Calculated properties

When ZrSi2 in contact with BeTe(110) is calculated with r2SCAN with HSE06 band edges (remark: this method failed a lab check: a barrier's change between two contacts on one III–V crystal; this method failed a lab check: a barrier's change between two nitrides or other such compounds on Si or Ge), the electron barrier is 1.87 eV and the hole barrier is 0.541 eV.

When trigonal TiTe2(0001) on cubic Li2S(110) is calculated with r2SCAN+rVV10 (remark: this method failed a lab check: work of separation), the work of separation is 0.270 J/m².

When the orthorhombic Ru5Si3(100)/rhombohedral Al2O3(0001) interface is calculated with r2SCAN+rVV10 with HSE06 band edges (remark: this method failed a lab check: a barrier's change between two metals on one substrate), the electron barrier is 4.46 eV and the hole barrier is 3.73 eV.

We ran r2SCAN with HSE06 band edges on LaSi2 in contact with GaP(110) (remark: this method failed a lab check: a barrier's change between two contacts on one III–V crystal; this method failed a lab check: a barrier's change between two nitrides or other such compounds on Si or Ge) and found that its electron barrier is 1.01 eV and its hole barrier is 1.22 eV.

We ran DFT-r2SCAN on Sc2NbWC3H (R-3m) and found that its energy given off on taking up solid Mg is 0.00 eV per Mg atom and its mass that the first step takes up as Mg is 0.0 %.

We ran r2SCAN+rVV10 with HSE06 band edges on the fcc Ag(110)/rhombohedral Al2O3(01-12) interface, coincidence cell 2 (remark: this method failed a lab check: a barrier's change between two metals on one substrate) and found that its electron barrier is 3.61 eV and its hole barrier is 4.58 eV. Experimentally, Ag on Al2O3 has a Schottky barrier for electrons of 2.71 eV (film, 77 K, thermally grown AlOx, 2.5 nm, Fowler-Nordheim tunnelling onset).

We ran r2SCAN+rVV10 on cubic ScS(100) on rhombohedral Ti2O3(01-12) and found that its work of separation is 1.82 J/m², its shortest distance across is 2.10 Å and its contact potential is -0.208 eV.

When trigonal MgCl2(0001) grown on rhombohedral InGaZnO4(11-20) is calculated with r2SCAN+rVV10 with HSE06 band edges, the valence offset (film less substrate) is -1.98 eV and the conduction offset (film less substrate) is 2.04 eV.

When Pnma ScAlO3(100) on F-43m CdS(110) is calculated with r2SCAN+rVV10 with HSE06 band edges, the valence offset (film less substrate) is -1.90 eV and the conduction offset (film less substrate) is 2.53 eV.

When Fm-3m Au(100) on P63/mmc MnBi(10-10), fit 2 is calculated with r2SCAN+rVV10, the work of separation is 1.65 J/m², the shortest distance across is 2.65 Å and the contact potential is 0.711 eV.

When ferroelectric orthorhombic HfO2(110) on cubic AlAs(110) is calculated with r2SCAN+rVV10, the work of separation is 1.33 J/m², the shortest distance across is 1.79 Å and the interface dipole is -2.47 eV.

When rhombohedral Al2O3(0001) on rock-salt TbN(100), coincidence cell 2 is calculated with r2SCAN+rVV10, the work of separation is 1.86 J/m², the shortest distance across is 1.86 Å and the interface dipole is 0.0504 eV.

When a ZrSeS/PtSSe van der Waals heterostructure is calculated with r2SCAN+rVV10 with HSE06 band edges, the electron barrier from the lower sheet into the upper is -0.941 eV.

We ran r2SCAN+rVV10 on monolayer PtTe2 on Cr(110) (remark: the sheet didn't stay whole) and found that its unrelaxed work of separation is 2.01 J/m², its spacing is 2.39 Å, its work function of the contact is 5.05 eV and its change of vacuum level on adding the sheet is -0.356 eV.

When cubic NbC(100) on tetragonal WSi2(001) is calculated with r2SCAN+rVV10, the work of separation is 3.82 J/m², the shortest distance across is 1.87 Å and the contact potential is -0.815 eV.

We ran r2SCAN+rVV10 with HSE06 band edges on Fm-3m NaBr(110) on Cmcm InVO4(011), fit 2 and found that its valence offset (film less substrate) is 0.226 eV and its conduction offset (film less substrate) is 0.915 eV.

We ran r2SCAN+rVV10 on fcc Cu(110) on rutile IrO2(100) and found that its work of separation is 2.49 J/m², its shortest distance across is 1.91 Å and its contact potential is -1.71 eV.

When hexagonal LaZn5(10-10) on cubic CaO(100), coincidence cell 2 is calculated with r2SCAN+rVV10 (remark: this method failed a lab check: work of separation), the work of separation is 1.01 J/m².

When PbGe15O32 (Cmmm) is calculated with DFT-r2SCAN, the density is 6.53 g/cm³, the energy above competing phases is 34 meV/atom and the cohesive energy is 4.90 eV/atom.

When cubic CuI(110) on zinc-blende ZnTe(110) is calculated with r2SCAN+rVV10, the work of separation is 0.691 J/m², the shortest distance across is 2.52 Å and the interface dipole is 0.00850 eV.

When Fm-3m TiN(100) on Fd-3m C(111) is calculated with r2SCAN+rVV10, the shortest distance across is 2.23 Å.

We ran r2SCAN+rVV10 on δ-NbN(100) on cubic LiCl(100) (remark: this method failed a lab check: work of separation) and found that its work of separation is 0.644 J/m².

When orthorhombic perovskite NaMgF3(010) grown on orthorhombic Bi2TeO6(010), coincidence cell 2 is calculated with r2SCAN+rVV10 with HSE06 band edges, the valence offset (film less substrate) is -2.46 eV and the conduction offset (film less substrate) is 4.19 eV.

We ran DFT-r2SCAN on Lu in contact with Si(110) and found that its interface energy is -1.47 J/m².

We ran r2SCAN+rVV10 with HSE06 band edges on Pna21 MgSiN2(100) on 4H SiC(10-10), fit 2 and found that its valence offset (film less substrate) is -0.326 eV and its conduction offset (film less substrate) is 2.12 eV.

When trigonal ZrS2(0001) grown on monoclinic AlNbO4(001) is calculated with r2SCAN+rVV10 with HSE06 band edges, the valence offset (film less substrate) is 1.44 eV and the conduction offset (film less substrate) is -2.00 eV.

When Zr9O10 (Pnma) is calculated with DFT-r2SCAN, the formation energy is -2.96 eV/atom.

We ran r2SCAN+rVV10 with HSE06 band edges on V(110) on ZrO2(101) (tetragonal zirconia structure) and found that its electron barrier is 1.38 eV.

When orthorhombic Cu2GeTe3(010) on cubic BaTe(100) is calculated with r2SCAN+rVV10, the shortest distance across is 2.64 Å and the interface dipole is 1.02 eV.

We ran a learned potential, on a structure that it relaxed and DFT didn't on Hf5Zr4 (P6_3/mcm) (partner: MgO(001), face: (1 1 0)) and found that its work of adhesion to MgO(001) by a learned potential, on a structure that it relaxed and DFT didn't is 1.43 J/m², its wetting ratio with MgO(001) by a learned potential, on a structure that it relaxed and DFT didn't is 0.32 and its energy of the interface with MgO(001) by a learned potential, on a structure that it relaxed and DFT didn't is 2.00 J/m².

We ran r2SCAN+rVV10 on cubic SrO(100) on cubic CdTe(110) and found that its work of separation is 0.386 J/m², its shortest distance across is 2.22 Å and its interface dipole is -1.67 eV.

We ran HSE06 + SOC on the InAs/In0.25Al0.75As0.375Sb0.625 heterojunction (substrate: InP(110)) and found that its electron barrier from the first layer into the second is 0.748 eV, its hole barrier from the first layer into the second is -0.168 eV, its computed first layer's gap is 0.375 eV and its computed second layer's gap is 0.955 eV.